{"compound": "Co", "space_group": "Fm-3m", "system": "complex of substitutional Mn_Co with off-centre F_Co, 108-site supercell, pair separation 2.94 Å, lattice-site separation 2.48 Å, no common host neighbors, F coordinated by 4 Co", "method": "PBEsol on rescaled r2SCAN geometries", "remark": "the same calculation in r2SCAN missed its lab check on indium's pairs in Cu and Ag; may include binding to the vacancy beside F", "Eb (positive if bound) [eV]": 0.032}
{"compound": "Ru", "space_group": "P63/mmc", "system": "Al-F pair (Al on Ru's site and F off-centre on a vacant Ru site), 96-site supercell", "method": "PBEsol on rescaled r2SCAN geometries", "remark": "the same calculation in r2SCAN missed its lab check on indium's pairs in Cu and Ag; may include binding to the vacancy beside F; the interaction reaches far, so further shells and periodic images may matter", "E_bind for the most energetically favourable geometry found (positive if bound) [eV]": 0.755}
{"compound": "Cu", "space_group": "Fm-3m", "system": "V-N pair (V on Cu's site and interstitial N), 108-site supercell, 1.76 Å apart, sharing 4 host neighbours, N beside 5 Cu", "method": "RPBE on rescaled r2SCAN geometries", "remark": "not checked against measurements", "Eb (positive if bound) [eV]": 1.471}
{"compound": "one V atom on free-standing graphene with a six-atom hole (one ring) whose 6 rim atoms each carry one F", "method": "r2SCAN+rVV10", "remark": "this method missed its lab check; a lower state that displaces an atom of the sheet isn't counted", "Eb at the lowest-energy site, relative to the free atom (positive = bound) [eV]": 1.93, "energy at the most stable site relative to bulk V [eV]": 2.98, "most favorable site energy, adatom on the perfect sheet as reference [eV]": -0.85}
{"compound": "NiSi", "space_group": "Pnma", "system": "C-O pair (C off-centre on a vacant Ni site and O off-centre on a vacant Ni site), MnP type structure, 96-site supercell", "method": "PBEsol on rescaled r2SCAN geometries", "remark": "not checked against measurements; may include binding to the vacancies beside the guests; the two sharing one site, which wasn't tried, may be lower; the interaction reaches far, so further shells and periodic images may matter", "E_bind for the most energetically favourable geometry found (positive if bound) [eV]": 1.263}
{"compound": "Al2 Cu1", "space_group": "I4/mcm", "system": "C_i-F_i defect pair, theta-phase structure, 96 sites per supercell, 3.85 Å from each other, bridged by 1 host atom, aluminum coordination 5-fold at C and 2-fold at F", "method": "RPBE on rescaled r2SCAN geometries", "remark": "not checked against measurements; the interaction reaches far, so further shells and periodic images may matter", "Eb (positive if bound) [eV]": 0.129}
{"compound": "single Cs atom on freestanding 1T-HfS2 monolayer with two S vacancies at nearest sites on opposite faces", "method": "HSE06+rVV10 on r2SCAN+rVV10 geometries", "remark": "the same calculation in r2SCAN+rVV10 missed its lab check", "Eb at the lowest-energy site, relative to the free atom (positive = bound) [eV]": 2.85, "energy at the top of the pass-through barrier, relative to the atom far from the sheet [eV]": 0.88, "most favorable site energy, adatom on the perfect sheet as reference [eV]": 0.04, "energy change from an adatom on the pristine sheet to the transition state for crossing the sheet [eV]": 3.77}
{"compound": "one Ta atom on free-standing pristine monolayer 1T-PtSe2", "method": "HSE06+rVV10 on r2SCAN+rVV10 geometries", "remark": "the same calculation in r2SCAN+rVV10 missed its lab check; may not be converged; at its deepest site the atom has taken the place of one Pt, which it pushed off", "Eb at the lowest-energy site, relative to the free atom (positive = bound) [eV]": 7.23}